amorphous InGaZnO4 (cooled at 270 K/ps), O atom (neighbours Zn at 1.88 Å (which has 4 O), Zn at 1.99 Å (5 O), In at 2.09 Å (6 O), In at 2.21 Å (6 O); 2.34 Å from the defect) at interstitial H (charge 0; as H on metal; nearest metals Zn at 1.8 Å, Ga at 2.0 Å, Zn at 2.7 Å, In at 3.1 Å and Ga at 3.1 Å)
functional: DFT-r2SCAN
remark: a learned potential made the glass; the structure isn't a minimum in HSE06; this form is never the stable one in HSE06
¹⁷O isotropic hyperfine coupling constant: -32.0 MHz
¹⁷O hyperfine coupling A_xx (smallest-magnitude principal value): -13.9 MHz
¹⁷O hyperfine tensor eigenvalue of second-largest magnitude: -14.1 MHz
¹⁷O hyperfine tensor eigenvalue of greatest magnitude: -68.1 MHz